(100) LiZnPO4 surface (space group I-4), film thickness 9.5 Å by PBEsol → conduction band minimum below the vacuum level 3.81 eV
(010) Ga6P2As3Sb surface (space group Cm), film thickness 12.0 Å by r2SCAN → conduction band minimum below the vacuum level 3.86 eV
InSbSe3, two-dimensional crystal by PBEsol → conduction band minimum below the vacuum level 4.86 eV
CaSn2Br6 (space group C2/m), two-dimensional crystal, 2 layers thick by LDA → conduction band minimum below the vacuum level 4.22 eV
ZrPt2S2Se4 (space group Cm), two-dimensional crystal, 2 layers thick by sX-LDA (remark: doubtful) → conduction band minimum below the vacuum level 5.13 eV
KAuCl2 (space group P63/mmc), (11-20) surface, 7.4 Å film by PBEsol → conduction band minimum below the vacuum level 2.30 eV
CaSnO3 (space group Pnma), (100) surface, 5.7 Å film by r2SCAN → conduction band minimum below the vacuum level 3.36 eV
Rb2PBr5, thin (100)-oriented layer, ~12 Å thick, indexed on the ordered crystal's axes, outermost Br replaced by Cl by HSE06 → conduction band minimum below the vacuum level 2.98 eV
AgAs2 (space group P21/c), (001) surface, 11.6 Å film by r2SCAN+D3(BJ) → conduction band minimum below the vacuum level 4.82 eV
ordered GaSe0.75S0.25 (space group Cm), two-dimensional crystal, 2 layers thick by r2SCAN+D4 (remark: doubtful) → conduction band minimum below the vacuum level 3.77 eV
(11-20) SrHSBr surface (space group P63mc), film thickness 11.7 Å by LDA → conduction band minimum below the vacuum level 2.53 eV
(111) vacancy-ordered double perovskite Cs2TeBr6 surface, film thickness 12.6 Å by r2SCAN → conduction band minimum below the vacuum level 3.77 eV